Computed values

PBEsol run on IrCd₂ (space group Fm3̄m, cubic) (remark: without LO-TO splitting) finished: highest zone-center phonon frequency = 149 cm-1
PBEsol run on CaCu₃B₂ (space group P6/mmm, hexagonal) (remark: without LO-TO splitting) finished: highest zone-center phonon frequency = 486 cm-1
r2SCAN+D3(BJ)-ATM run on K₂CdTiO₄ (space group I4̄, tetragonal) (remark: without LO-TO splitting) finished: highest zone-center phonon frequency = 761 cm-1
PET-OMAD-S (machine-learned potential) run on MgMoS4 (space group P2/c) (remark: without LO-TO splitting) finished: highest zone-center phonon frequency = 424 cm-1
r²SCAN run on CsRbLiInH₆ (space group P3m1, trigonal), biaxially strained by +0.8% in the (0001) plane (remark: without LO-TO splitting) finished: highest zone-center phonon frequency = 1369 cm-1
PBEsol run on CdHg₂SSe₂ (space group Cmc2₁, orthorhombic) (remark: without LO-TO splitting) finished: highest zone-center phonon frequency = 271 cm-1
PBEsol run on HfZrSi (space group P4/nmm) (remark: without LO-TO splitting) finished: highest zone-center phonon frequency = 341 cm-1
HSE06 run on K₃Ta₂BiO₉ (space group P3̄m1, trigonal) (remark: without LO-TO splitting) finished: highest zone-center phonon frequency = 898 cm-1
PET-OMat-S (machine-learned potential) run on Ti2Co (space group I4/mmm) (remark: without LO-TO splitting) finished: highest zone-center phonon frequency = 330 cm-1
PBEsol run on ordered In₂S₂.₅Te₀.₅ (space group C2/m, monoclinic) (remark: without LO-TO splitting) finished: highest zone-center phonon frequency = 325 cm-1
PET-OMAD-S (machine-learned potential) run on HfMo (space group Fd3̄m, cubic) (remark: without LO-TO splitting) finished: highest zone-center phonon frequency = 195 cm-1
PBEsol run on Sr2CP2ClBr (space group Cm) (remark: without LO-TO splitting) finished: highest zone-center phonon frequency = 1281 cm-1
PBEsol run on YLuO3 (space group Pnma), +3% biaxial strain in the (001) plane (remark: without LO-TO splitting) finished: highest zone-center phonon frequency = 625 cm-1
r²SCAN run on Ge₅Si₂C (space group Cmm2, orthorhombic), at 8 GPa (remark: without LO-TO splitting) finished: highest zone-center phonon frequency = 650 cm-1
PET-OMAD-S (machine-learned potential) run on Mg₂SiSe₄ (space group Fd3̄m, cubic), at 1.5 GPa (remark: without LO-TO splitting) finished: highest zone-center phonon frequency = 401 cm-1
PBEsol run on Cu₃VSe₃Te (space group R3m, rhombohedral) (remark: without LO-TO splitting) finished: highest zone-center phonon frequency = 342 cm-1